Calculated properties

| formula | space group | system | functional | remark | result |
|---|---|---|---|---|---|
| LaZn₂ (110) surface | Imma | 5.9 Å film | DFT (PBEsol) | - | surface energy γ 1.22 J m⁻² |
| Ta2Si | I4/mcm | Hf substituting for Ta, 25% Hf | DFT (PBEsol) | - | unit-cell edge length a 6.220 Å; c-axis lattice parameter 5.077 Å; average bond length at the dopant site (15 nearest neighbors) 3.040 Å; volume change per atom 3.167 % |
| ordered Ta₀.₅Nb₀.₅N | Cm | substitutional W impurity at the Ta site (site 2 of 2), 1 in 8 | DFT (PBEsol) | - | unit-cell edge length a 10.60 Å; b-axis lattice constant 2.883 Å; c-axis lattice parameter 5.770 Å; average bond length at the dopant site (6 nearest neighbors) 2.190 Å; volume change per atom -0.414 % |
| titanium (Ti) | Fm3̄m | neutral H interstitial, 27-atom cell | revPBE | - | density of electronic states g(E) within roughly 0.4 eV on either side of the Fermi level 1.563 states/eV per atom |
| InGa₂N₃ (100) surface | Cmc2₁ | 14.9 Å film | HSE06@PBE | - | calculated energy gap 2.27 eV |
| Ni₃Ga | - | film with its surfaces parallel to the (111) planes, about 8 Å thick, with Ge for the outermost Ga | RPBE | - | density of electronic states g(E) within roughly 0.2 eV on either side of the Fermi level 1.002 states/eV per atom; near-E_F spin polarization -44.51 %; max. atomic spin moment m_s 0.254 μ_B |
| EuMnCoAs₂ | I4̄m2 | - | DFT (PBEsol) | doubtful | density of electronic states g(E) within roughly 0.2 eV on either side of the Fermi level 0.871 states/eV per atom; near-E_F spin polarization 36.46 % |
| ScAl₃O₆ | P3̄m1 | - | DFT (PBEsol) | - | calculated energy gap 3.99 eV |
| TiP-type ZrAs | P63/mmc | (11-20) surface, 9.5 Å film | DFT (PBEsol) | - | density of electronic states g(E) within roughly 0.2 eV on either side of the Fermi level 0.570 states/eV per atom |
| ordered Cd₀.₇₅Zn₀.₂₅Te₀.₂₅Se₀.₇₅ | R3m | - | DFT (PBEsol) | - | heat of formation -0.48 eV atom⁻¹ |
| MgCaZnO₃ | P3m1 | neutral Zn vacancy, 24-atom cell, from the pure elements | DFT (PBE) | doubtful: it includes the strain energy of another functional's geometry | energy of formation 5.40 eV |
| ordered Ga₀.₅Al₀.₅P | Cm | neutral P vacancy (site 3 of 6), 36-atom cell | r2SCAN meta-GGA | - | average outward movement of the atoms coordinating the defect site -0.175 Å; max. displacement of host atoms 0.223 Å |
| GeSc₂Te₄ (100) surface | I4̄m2 | 8.9 Å film | DFT (PBE) | - | ionization potential 4.76 eV |
| Sr₂RuNbO₆ (100) surface | I4/m | 11.1 Å film | DFT (PBEsol) | - | work function 4.02 eV |
| MgCd3 | - | (111) film, about 10 Å thick | DFT (PBEsol) | - | density of electronic states g(E) within roughly 0.2 eV on either side of the Fermi level 0.448 states/eV per atom |
| lead sulphide (PbS) | P6₃mc | (101̄0)-oriented surface, 14.2 Å film | DFT (PBE) | - | surface energy γ 0.27 J m⁻² |